Simulation summary

Formula; Case; Theory; Remark; Net s spin on the atom (in its PAW sphere) [electrons]
amorphous InGaZnO4; "H atom (neighbours Zn at 1.61 Å (which has 4 O), In at 1.98 Å (4 O); nearest O at 2.42 and 2.44 Å) with the most spin in its sphere at interstitial H (charge 0; as H on metal; nearest metals Zn at 1.6 Å, In at 2.0 Å, Zn at 2.5 Å, Zn at 2.7 Å and Ga at 3.0 Å)"; HSE06 on r²SCAN geometries; "a learned potential made the glass; the structure isn't a minimum in HSE06; this form is never the stable one in HSE06"; 0.168